Simulation summary

Within r²SCAN, tetragonal Ag4ScLa5 (space group P4/mmm) is found to have a nearest neighbours (La–Ag) of 3.25 Å and a nearest neighbours (La–Sc) of 3.46 Å. Li15Au4 (space group I-43d) was studied in r²SCAN, where its nearest neighbours (Li–Au) equals 2.66 Å and its nearest neighbours (Li–Li) equals 2.73 Å. Within r2SCAN+rVV10, C14H10BrF3O4 (space group P-1) is found to have a nearest neighbours (C–H) of 1.08 Å, a nearest neighbours (C–O) of 1.20 Å, a nearest neighbours (C–F) of 1.34 Å, a nearest neighbours (C–C) of 1.35 Å and a nearest neighbours (C–Br) of 2.02 Å. Within r²SCAN, hexagonal Al3CuHf2 (space group P6_3/mmc) is found to have a nearest neighbours (Cu–Al) of 2.56 Å and a nearest neighbours (Hf–Hf) of 3.00 Å. cubic RuNi4Nb (space group F-43m) was studied in r²SCAN, where its nearest neighbours (Ni–Ni) equals 2.32 Å, its nearest neighbours (Nb–Ni) equals 2.74 Å and its nearest neighbours (Ni–Ru) equals 2.74 Å. tetragonal Ir3NiLa2Sb4 (space group P-4m2) was studied in r²SCAN, where its nearest neighbours (Ir–Sb) equals 2.61 Å, its nearest neighbours (Ni–Sb) equals 2.63 Å and its nearest neighbours (La–Ni) equals 3.40 Å. tetragonal Ir2MgSi2 (space group P4/nmm) was studied in r²SCAN, where its nearest neighbours (Ir–Si) equals 2.37 Å and its nearest neighbours (Mg–Si) equals 3.00 Å. Within r²SCAN, orthorhombic zirconium dioxide (space group Pbca) is found to have a nearest neighbours (Zr–O) of 2.04 Å. monoclinic Pd3EuBa4O12 (space group C2/m) was studied in r²SCAN, where its nearest neighbours (Pd–O) equals 1.96 Å, its nearest neighbours (Eu–O) equals 2.19 Å and its nearest neighbours (Ba–O) equals 2.75 Å. orthorhombic EuSbO2Cl (space group Cmcm) was studied in r²SCAN, where its nearest neighbours (Sb–O) equals 2.08 Å, its nearest neighbours (Eu–O) equals 2.53 Å and its nearest neighbours (Eu–Cl) equals 3.08 Å. Within r²SCAN, V3MoRu2 (space group P4/mmm) is found to have a nearest neighbours (V–Mo) of 2.60 Å and a nearest neighbours (V–Ru) of 2.60 Å. orthorhombic mercury (space group Cmmm) was studied in r²SCAN, where its nearest neighbours (Hg–Hg) equals 2.97 Å. Within r2SCAN+rVV10, orthorhombic CuTl2LiTe2 (space group Ibam) is found to have a nearest neighbours (Cu–Te) of 2.69 Å, a nearest neighbours (Li–Te) of 2.79 Å and a nearest neighbours (Tl–Te) of 3.34 Å. Within r²SCAN, orthorhombic PtNiFeTi (space group Pmmm) is found to have a nearest neighbours (Ni–Pt) of 2.63 Å and a nearest neighbours (Ti–Fe) of 2.63 Å. C6H10CoN2O8 (space group C2/c) was studied in r2SCAN+U+rVV10, where its nearest neighbours (H–O) equals 0.97 Å, its nearest neighbours (H–C) equals 1.08 Å, its nearest neighbours (C–O) equals 1.23 Å, its nearest neighbours (N–C) equals 1.33 Å and its nearest neighbours (Co–O) equals 2.08 Å. Within r2SCAN+rVV10, rhombohedral AgCeTeSe (space group R-3m) is found to have a nearest neighbours (Ag–Te) of 2.87 Å and a nearest neighbours (Ce–Se) of 2.88 Å. TaNbNiP (space group P21/m) was studied in r²SCAN, where its nearest neighbours (Ni–P) equals 2.19 Å, its nearest neighbours (Nb–P) equals 2.59 Å and its nearest neighbours (Ta–P) equals 2.59 Å. Within r²SCAN, NaInTa(PO4)3 (space group R3c) is found to have a nearest neighbours (P–O) of 1.49 Å, a nearest neighbours (Ta–O) of 1.97 Å, a nearest neighbours (In–O) of 2.05 Å and a nearest neighbours (Na–O) of 2.45 Å. Within r²SCAN, rhombohedral PuBe2CsF8 (space group R32) is found to have a nearest neighbours (Be–F) of 1.48 Å, a nearest neighbours (Pu–F) of 2.30 Å and a nearest neighbours (Cs–F) of 3.07 Å. rhombohedral Au2GeBi (space group R-3m) was studied in r²SCAN, where its nearest neighbours (Au–Ge) equals 2.66 Å and its nearest neighbours (Au–Bi) equals 2.97 Å. Within r2SCAN+rVV10, rhombohedral BiTlLiRb (space group R3m) is found to have a nearest neighbours (Li–Bi) of 2.81 Å, a nearest neighbours (Li–Tl) of 3.22 Å and a nearest neighbours (Rb–Tl) of 3.70 Å. Within r2SCAN+U, CuMgMn3O8 (space group C2/m) is found to have a nearest neighbours (Mn–O) of 1.88 Å, a nearest neighbours (Cu–O) of 2.00 Å and a nearest neighbours (Mg–O) of 2.00 Å. Ca5Ge2P (space group Pbam) was studied in r²SCAN, where its nearest neighbours (Ca–P) equals 2.79 Å and its nearest neighbours (Ca–Ge) equals 3.10 Å. Na3ReBr8 (space group C222) was studied in r2SCAN+rVV10, where its nearest neighbours (Re–Br) equals 2.50 Å and its nearest neighbours (Na–Br) equals 2.79 Å. La2NiGe3 (space group Pmm2) was studied in r²SCAN, where its nearest neighbours (Ni–Ge) equals 2.32 Å, its nearest neighbours (Ge–Ge) equals 2.53 Å, its nearest neighbours (La–Ge) equals 3.14 Å and its nearest neighbours (La–Ni) equals 3.16 Å. Within r²SCAN, MnFe2SnN (space group P4/mmm) is found to have a nearest neighbours (Fe–N) of 1.96 Å, a nearest neighbours (Mn–N) of 2.06 Å and a nearest neighbours (Mn–Sn) of 2.77 Å. Within r²SCAN, orthorhombic AlPd2Ba (space group Pmmn) is found to have a nearest neighbours (Pd–Al) of 2.57 Å and a nearest neighbours (Ba–Pd) of 3.34 Å. Within r2SCAN+rVV10, monoclinic TaHf2Se6 (space group C2/m) is found to have a nearest neighbours (Ta–Se) of 2.60 Å and a nearest neighbours (Hf–Se) of 2.65 Å. hexagonal CeLaH2Se2 (space group P-6m2) was studied in r²SCAN, where its nearest neighbours (Ce–H) equals 2.36 Å, its nearest neighbours (La–H) equals 2.36 Å and its nearest neighbours (Ce–Se) equals 3.09 Å. Within r2SCAN+rVV10, cubic DyLiFr2I6 (space group Fm-3m) is found to have a nearest neighbours (Li–I) of 2.95 Å, a nearest neighbours (Dy–I) of 3.00 Å and a nearest neighbours (Fr–I) of 4.20 Å. monoclinic Ca7Ge2NbN9 (space group P2_1/m) was studied in r²SCAN, where its nearest neighbours (Ge–N) equals 1.82 Å, its nearest neighbours (Nb–N) equals 1.89 Å and its nearest neighbours (Ca–N) equals 2.30 Å. Within r2SCAN+rVV10, CsNaHg2I6 (space group R-3) is found to have a nearest neighbours (Hg–I) of 2.74 Å, a nearest neighbours (Na–I) of 3.15 Å and a nearest neighbours (Cs–I) of 3.80 Å.